Formula	Symmetry	Case	Method	Remark	Result
SnSiC2	P3m1	-	PET-OMAD-S (machine-learned potential)	-	bulk modulus 163 GPa
Ge2SnSiO8	Pmmm	-	DFT (PBEsol)	-	electron effective mass 0.25 m_e
CoPt3Si4	Pm	neutral Si interstitial, 32-atom cell, from the pure elements	r2SCAN+rVV10	doubtful: it includes the strain energy of another functional's geometry	formation energy 2.86 eV
LiZnP	F-43m	-	DFT (PBE)	-	longitudinal speed of sound in a polycrystal 6.044 km/s; transverse speed of sound in a polycrystal 3.760 km/s; elastic Debye temperature 491.5 K